Computed values

hcp gadolinium in P63/mmc, 155Gd nuclear gamma resonance (NGR) spectrum | r2SCAN meta-GGA | δ(Gd) relative to the SmPd3 source 0.03 mm/s | Gd quadrupole interaction eQV_zz 0.67 mm/s | Vzz(Gd) 1.52 ×10²¹ V/m² | quadrupole asymmetry parameter for gadolinium 0.00
GdLa5N6 in P1, 155Gd nuclear gamma resonance (NGR) spectrum | r2SCAN meta-GGA | δ(Gd) relative to the SmPd3 source 0.45 mm/s | Gd quadrupole interaction eQV_zz 2.38 mm/s | Vzz(Gd) 5.41 ×10²¹ V/m² | quadrupole asymmetry parameter for gadolinium 0.63